DFT results

α-PbO2-type GeO2, at equilibrium lattice parameters; DFT-PBEsol (remark: the same calculation in r2SCAN+rVV10 missed its lab check; the α-PbO2-type cell's phonons weren't tested); total-energy difference (this phase minus rutile) 97.9 meV per formula unit